Calculated properties

r2SCAN run on ScYAl2N4 (scandium yttrium aluminum nitride) (space group P2/m, #10) finished: hole mass (harmonic mean over directions) = 0.472 m_e
r2SCAN run on Zn2Cd2OTe3 (space group C2) finished: hole mass (harmonic mean over directions) = 0.172 m_e
r2SCAN run on ordered Mg0.25Cd0.75S0.5Se0.5 (space group R3m, #160) finished: hole mass (harmonic mean over directions) = 0.417 m_e
rSCAN run on LiScTe2 (space group P-3m1) finished: hole mass (harmonic mean over directions) = 0.289 m_e
r2SCAN run on Ga2AlPSb2 (space group Imm2, #44) finished: hole mass (harmonic mean over directions) = 0.161 m_e
PBEsol run on CaMgSe2 (space group R3m) finished: hole mass (harmonic mean over directions) = 0.369 m_e, shear modulus (Hill average) = 32.38 GPa, Young's modulus (Hill average) = 81.60 GPa, energy relative to the R-3m structure = 70.48 meV/atom, Poisson's ratio (Hill average) = 0.260
LDA run on La2TeSeHF (space group Imm2, #44) (remark: doubtful) finished: hole mass (harmonic mean over directions) = 0.694 m_e
r2SCAN run on Rb2PdF2I2 (space group Pmm2) (remark: doubtful) finished: hole mass (harmonic mean over directions) = 1.266 m_e
vdW-DF-cx run on GaB3N2P2 (space group Imm2) (remark: doubtful) finished: hole mass (harmonic mean over directions) = 1.407 m_e
PBEsol+D3 run on Li2GeI4 (space group C2/m, #12) (remark: doubtful) finished: hole mass (harmonic mean over directions) = 0.710 m_e
HSE06 run on PbSnSeS (space group C2/m) (remark: doubtful: the gap is so narrow that the bands may be inverted) finished: hole mass (harmonic mean over directions) = 0.077 m_e
PBEsol+D4+SOC run on Na2ThAs2 (space group P-3m1) (remark: doubtful) finished: hole mass (harmonic mean over directions) = 0.433 m_e